Computed values

Within PBEsol on r²SCAN geometries, interstitially incorporated Mn in amorphous InGaZnO₄ (+3 charge state, Fermi level at the middle of the gap, averaged over supercells using the most stable site in each) (remark: not checked against measurements; a learned potential made the glass) is found to have a solution energy relative to bulk Mn of -3.39 eV and a solution energy relative to a free Mn atom of -7.94 eV.

Within r²SCAN on PBEsol geometries, the amorphous phase of Ti₅₄Si₃₆C₁₀ (liquid-quenched) (remark: some light atoms bonded to each other; a learned potential made the glass) is found to have an approximate Ti contribution to the projected density of states at the Fermi level of 94 %, an approximate Si contribution to the projected density of states at the Fermi level of 5 % and an approximate C contribution to the projected density of states at the Fermi level of 1 %.

Within LAK on r²SCAN geometries, an O atom (bonded to 3 Zn; to 4 Zn without the defect; 2.67 Å from the defect) at an O vacancy holding one H (charge +1; as H on metal; the missing O was bonded to 4 Zn; nearest metals Zn at 1.9 Å, Zn at 2.0 Å, Zn at 2.0 Å, Zn at 2.4 Å and Zn at 3.1 Å) in a-GaZnO (Ga:Zn = 1:5) (remark: such values missed their lab check; a learned potential made the glass) is found to have a C_Q(¹⁷O) of 2.71 MHz.

cleavage of the Al–EtCp bond in adsorbed Al(N(CH₃)₂)2(EtCp) to give Al(N(CH₃)₂)2* + EtCp* on NiAl(100), Al-terminated was studied in r²SCAN+rVV10//rev-vdW-DF2 (remark: the same calculation in rev-vdW-DF2 missed its lab check; the barrier may be far too high, as the path may not begin at the reactant's lowest pose; an earlier saddle may be higher; no saddle was found on the path), where its Ea,app along the proposed path (gas-phase reactant as reference) equals -4.06 eV.

Within DD-PBE0 on HSE06 geometries, Pd on Ga's site in wurtzite GaN (P63mc) (charge -1, spin 1, about Cs symmetry, nucleus: Pd with 4 N at 2.14 to 2.16 Å, part of the defect and with the most spin) (remark: transition-metal guests' couplings missed their lab check; the orbital term is left out, and may be large) is found to have an isotropic ¹⁰⁵Pd hyperfine coupling a of 66.2 MHz and a b(¹⁰⁵Pd) [A∥ = a + 2b] of -11.6 MHz.

the CuCl* dissociation step to Cu* + Cl* on θ-phase CuAl₂(001), Al termination, 5.5 Cu per nm² precoverage (slab cell with a surface area of 1.46 nm²) was studied in RPBE//rev-vdW-DF2 (remark: this method puts whole depositions too far uphill; an adsorbed state may be short-lived; the surface itself rearranges; the layer has a lower arrangement that the search missed), where its ΔE_rxn (species adsorbed separately) equals -0.34 eV.

thermal ALD of Ni₂Si on Ni-terminated δ-Ni₂Si(100) (b < a < c setting) using Ni(CH₂CHCH₂)₂ followed by Si₂H₆ (doses: 10 Pa for 2 s then 100 Pa for 10 s, with 5 s purges) was studied in a mean-field microkinetic model on rev-vdW-DF2 (worse than guessing on published processes) (remark: this model missed its lab check; growth from the precursor alone may be false; the precursor already loosens a ligand as it lands; the model has no sink for the precursor's carbon, so any that stays limits growth; saturation is unsure, as dense layers rebuild the surface; unlimited, CVD-like growth from an endless supply of gas, off the film's composition, with solid C favoured; the amount may depend on the film's assumed reach), where its net Ni deposition per ALD cycle at 300 °C equals 580 atoms/nm².

The reaction N-H* + AlMe2Cl → N-AlMe2* + HCl (first ligand exchange) on β-Si₃N₄(0001) (NH₂: 6.0/nm², NH: 6.0/nm²) (A_cell = 1.50 nm²) was studied in r²SCAN+rVV10, where its highest occupied level of the slab relative to the vacuum level before the reaction equals -4.24 eV, its position of the initial slab's lowest empty electronic state relative to E_vac equals -0.54 eV, its top of the slab's occupied states referenced to vacuum after the step once any gaseous product has left equals -4.85 eV and its energy of the slab's lowest unoccupied state relative to the vacuum level after reaction and removal of any gas-phase product equals -0.99 eV.

Within LDA on r²SCAN+rVV10 geometries, substitutional tungsten at the Hf site in the 180° polarization domain wall lying on (100) in Pca2_1 HfO₂ (same tetragonal distortion in both domains, no polar-layer offset, q = +2, defect at nonpolar parent coordinates (0, 0, 0), 51 Å² of DW per defect) (remark: not checked against measurements; the fixed cell favours places midway through a step; uncorrected for its images' field, which can attract the wall) is found to have an Eb to the domain wall (positive if attractive) of 0.075 eV.

Within RPBE, NbAl₃ intermetallic (#139) (D022 lattice held at a constant hydrostatic tension of 2 GPa and strained in tension along [100], other stresses relaxed, stress and strain counted from the hydrostatically loaded state) is found to have a σ_true at 13.8% tensile strain of 19.4 GPa.

SiH₂I₂* → SiHI₂* + H* on the Si-terminated CoSi₂(111) surface with 3.6 CO/nm² preadsorbed (slab cell with a surface area of 1.12 nm²) was studied in rev-vdW-DF2, where its Si-H separation at the saddle point for the dissociating bond equals 1.70 Å, its imaginary frequency of the transition state (magnitude, rigid slab) equals 525 1/cm, its net charge on the adsorbate at the saddle point (Bader partitioning) equals -0.19 e and its ZPE correction to the forward barrier equals -0.09 eV.

inward diffusion of N at the ferromagnetic Co(0001) surface (10.5 N/nm² (5/cell), weakest-bound adatom, surface → subsurface (≤ 2.15 Å deep), most stable site of each, rest on the surface) was studied in RPBE on rescaled rev-vdW-DF2 geometries (remark: not checked against measurements; a lower route may have been missed), where its overall activation energy (no ZPE) equals 0.81 eV.

Within rev-vdW-DF2, IrCl₃ adsorbed on B-precovered Ir(111) with 21.3 B atoms per nm² (slab cell with a surface area of 1.03 nm²) (remark: the surface itself rearranges; it may split as it lands; the search may have missed a lower arrangement of the layer) is found to have a q_ads (Bader) of -1.68 e, an adsorption-induced work function change of 0.51 eV and an ω_max of the adsorbate (harmonic) of 345 1/cm.

Within ωB97M-V//ωB97X-D3(BJ), gaseous YCl2(NiPr2) (name: dichloro(diisopropylamido)yttrium) is found to have a ΔE_relax (cation, neutral geometry → cation geometry) of -0.44 eV.

Within PBEsol at r²SCAN's lattice, C on O's site next to La on Zr's site in HfZrO4 (Pc) (polar orthorhombic phase, Hf and Zr in alternate (001) planes, charge +1, at a 4-fold site of O, C1 symmetry) (remark: the structure may be metastable in r2SCAN) is found to have an average distance between the defect C atom and 2 neighboring O atoms of 1.491 Å.

the gas-phase ligand exchange Hf(CH3O)4 + SiH3N(CH3)2 → Hf(N(CH3)2)(CH3O)3 + SiH3OCH3 was studied in ωB97M-V//ωB97X-D3(BJ) (remark: not checked against measurements; the saddle lies below the separated products; part of the path wasn't followed, so the barrier may be higher), where its enthalpy barrier at 298 K for the singlet channel relative to the free reactants equals 20.7 kJ mol⁻¹.

NO on Ru(0001) with 3.1 Me-amd nm⁻² preadsorbed (1.59 nm² cell, Me-amd: N,N'-dimethylacetamidinate) was studied in optB88-vdW//rev-vdW-DF2 (remark: the same calculation in rev-vdW-DF2 missed its lab check on clean surfaces; the layer rearranges into a higher form than its reference, and a lower one may exist), where its Ead (negative = bound) equals -2.97 eV.

Within rev-vdW-DF2, the band of the rock of CH3 bonded to C (mixed with the rock of CH2 bonded to C and N; the 3rd highest in wavenumber of 3 such; 2 modes per cell) at the reacting site after the step N-H* + Hf(NEtMe)4 → N-Hf(NEtMe)3* + HNEtMe on α-cristobalite SiO₂(101) slab bearing 4.9 NH₂ per square nanometer of surface (1.6 nm² per periodic cell) (remark: not checked against measurements; one of several forms of this termination; the product may have lower forms) is found to have an infrared band strength per cell for out-of-plane polarisation of 0.9 km/mol.

the reaction Ti(CH3CH(CH3)O)2* → Ti(CH3CH(CH3)O)* + CH3CH(CH3)O* on Si/Ti-terminated Ti5Si3(0001) was studied in optB88-vdW//rev-vdW-DF2 (remark: this method puts whole depositions too far uphill; the program warned about an electronic state), where its ΔE_rxn (species adsorbed separately) equals -0.46 eV.

gaseous Nb(NtBu)(OH)2 (name: (tert-butylimido)dihydroxoniobium) was studied in G0W0@ωB97X-D3(BJ)//ωB97X-D3(BJ) (remark: not checked against measurements), where its electron binding energy of occupied level 13, numbered downward from the highest with degenerate levels taken together equals 15.2 eV, its electron binding energy of occupied level 14, numbered downward from the highest with degenerate levels taken together equals 16.6 eV, its electron binding energy of occupied level 15, numbered downward from the highest with degenerate levels taken together equals 17.5 eV, its electron binding energy of occupied level 16, numbered downward from the highest with degenerate levels taken together equals 22.3 eV, its electron binding energy of occupied level 17, numbered downward from the highest with degenerate levels taken together equals 22.5 eV and its electron binding energy of occupied level 18, numbered downward from the highest with degenerate levels taken together equals 26.4 eV.

an O vacancy with added 2 H near the interface of Si4O5N2 on Si(001) (0.6 Å into the Si from interface 2) was studied in HSE06 hybrid DFT (remark: one site in one model), where its spin-only total magnetic moment of the supercell, charge state +1 equals 1 μB and its maximum on-site spin moment from Hirshfeld partitioning, on Si, charge state +1 equals 0.31 μB.

The Mg-Nb pair (Mg_Zr–Nb_Zr) in monoclinic ZrO₂ (charge -1, atom: Nb with 7 O at 1.85 to 2.34 Å, part of the defect) was studied in PBEsol ΔSCF on r²SCAN geometries (remark: such values missed their lab check, which had only other elements), where its Nb 3d XPS chemical shift vs. Nb on the Zr site (q = +1) equals -0.45 eV.

the dissociation step Mo(NH₃)(CO)₆(ad) → Mo(CO)₆(ad) + NH₃(ad) on β-Mo₂N(001) with mixed Mo/N termination was studied in optB88-vdW//rev-vdW-DF2 (remark: this method puts whole depositions too far uphill; the program warned about an electronic state), where its ΔE_rxn (species adsorbed separately) equals -2.02 eV.

Within ωB97M-V/SMD//B3LYP-D4, the aqueous cleavage of the Al-N bond of AlCl2(H2O)-NH2 (a cluster model of AlN) by HBr (3 further explicit waters, etchant at 1 mol/L, its parts already together, a path on which the metal first binds the new group) (remark: this method missed its lab check; the metal has fewer neighbors than in many solids, so may react far more easily than its film; the metal may hold too few waters; ωB97M-V's barriers on metals are below measured ones) is found to have a gas-phase electronic contribution to ΔG‡ at 25 °C of 126.8 kJ mol⁻¹, a contribution of implicit solvation to the free energy of activation at 25 °C of -24.2 kJ mol⁻¹, a ZPE contribution to ΔG‡ at 25 °C of -7.0 kJ mol⁻¹, a thermal enthalpy component of the free energy barrier at 25 °C of 1.6 kJ mol⁻¹ and a -TΔS term in the Gibbs free energy barrier at 25 °C of -4.1 kJ mol⁻¹.

Within HSE06 on r²SCAN geometries, an In atom (bonded to 5 O; 3.11 Å from the defect) at an O vacancy (charge +2; the missing O was bonded to 3 In and 1 Ga; nearest metals Ga at 2.0 Å, In at 2.3 Å, In at 2.7 Å, In at 2.8 Å and In at 3.1 Å) in amorphous In-Ga oxide (In:Ga = 3:1) (remark: such values missed their lab check, which had only other elements; a learned potential made the glass) is found to have a ¹¹⁵In NQCC (C_Q) of 275 MHz.

A surface Ni atom (bonded to 9 Ni, and to Cl of the adsorbate; level with the adsorbate-free surface's top heavy atom; one of 3 alike) beside the adsorbed product of the step MoO2Cl2 → MoO2Cl* + Cl* on bare Ni(111) slab (surface coverage 1.20 nm⁻²) was studied in r²SCAN ΔSCF on r²SCAN+rVV10 geometries (remark: its lab check passed, but had no case like this; its calibration, in a metal, may not carry over; the product may have lower forms; about the mean of a spin-split line), where its Ni 2p3/2 binding energy (referenced to the Fermi level, calibrated to one measured line) equals 851.91 eV.

Within ωB97X-D3(BJ), gaseous ScEt2(OH)⁺ (doublet, cation of: diethyl(hydroxo)scandium) is found to have a highest Hirshfeld spin population on one ethyl ligand of 0.86 and a Hirshfeld spin on the coordinated OH group of 0.01.

regular Si-O bond near the a-Al₂O₃/a-SiO₂ interface (0.4 Å into the amorphous Al2O3 from interface 1, total charge 0, reaction: Si-O + H2O → Si-OH + H-O) was studied in HSE06 hybrid DFT (remark: one path at one site in one model; the molecule starts bonded to another atom; not checked against measurements), where its activation energy of the forward reaction equals 2.59 eV and its EFS − EIS equals 0.69 eV.

Li on C's site in 4H-SiC (P63mc) (4H polytype, quasi-cubic (k) C site, charge +1, Li relaxed off the site, like an interstitial beside a vacancy) was studied in DFT (PBEsol) (remark: from a small supercell, whose images affect the defect strongly; sensitive to a small gap between the defect's levels), where its k_stretch(Li–Si) for the 7th closest Si to Li among those adjacent to it or to its initial site equals 0.0 eV/Å².

Within DFT (PBEsol), adsorbed Nb cluster of size n = 4 on Rh(111) (minimum-energy configuration found, non-reacted with the surface) (remark: the same calculation in r2SCAN+rVV10 missed its lab check) is found to have an Eb/n relative to isolated adatoms (positive = attractive) of -0.29 eV, an energy to remove one atom from the cluster as an isolated adatom of -0.45 eV, an energy per atom relative to the bulk metal of 0.32 eV and an E_frag (2 + 2 atoms, fragments adsorbed) of -0.36 eV.

An O atom (neighbours Ga at 1.89 Å (which has 5 O), In at 2.12 Å (5 O), In at 2.34 Å (6 O), In at 2.42 Å (4 O); 2.52 Å from the defect) at an O vacancy (charge 0; the missing O was bonded to 2 In, 1 Ga and 1 Zn; nearest metals In at 1.9 Å, Ga at 2.2 Å, Zn at 2.4 Å, In at 2.8 Å and Ga at 3.5 Å) in In-Ga-Zn oxide (amorphous, 2:3:1 metal atomic ratio) (1 eV line broadening, absolute energy scale set by the measured peak of ZnO) was studied in LAK with a full core hole on r²SCAN geometries (remark: such values missed their lab check; a learned potential made the glass), where its leading-edge position of the O K-edge XAS at σ_abs = 0.25 Mb equals 531.42 eV, its center of gravity of the O K-edge absorption from 528 to 548 eV equals 538.34 eV, its O K-edge XANES peak energy (peak 1 of 4) equals 532.9 eV, its O K-edge photoabsorption peak location (no. 2 of 4) equals 538.1 eV, its O K-edge XANES peak position (peak 3 of 4) equals 540.5 eV and its O K-edge NEXAFS peak position (4th of 4) equals 546.7 eV.

Within r²SCAN molecular dynamics, the recoil ejection of AlF from the surface of surface obtained by adding 21.8 F atoms per nm² to bare Al(111) (12.74 eV outward recoil normal to the surface applied to all of AlF including shared ligands, one trajectory, 3 Al-Al, 5 Al-F, 1 F-Al bonds to the surface, Al 1.01 Å below the highest atom, A = 0.83 nm², T = 0 K, fragment tracked as kicked atoms plus retained ligands, lost pieces excluded) is found to have a normal-component kinetic energy of the leaving fragment at 7.55 fs of 10.34 eV, a normal-component kinetic energy of the leaving fragment at 16.08 fs of 7.33 eV, a normal-component kinetic energy of the leaving fragment at 25.89 fs of 5.41 eV, a normal-component kinetic energy of the leaving fragment at 37.77 fs of 3.55 eV, a normal-component kinetic energy of the leaving fragment at 51.24 fs of 2.22 eV and a normal-component kinetic energy of the leaving fragment at 67.04 fs of 2.37 eV.